With DFT-r2SCAN, we obtain for an added P atom in a-Cu<sub>50</sub>Zr<sub>50</sub> (initial guess: largest voids, structure relaxed, mean across sites) (remark: a learned potential made the glass) a magnetic moment on P at its relaxed site of 0 μ_B and a shortest interatomic distance from P after relaxation of 2.37 angstrom.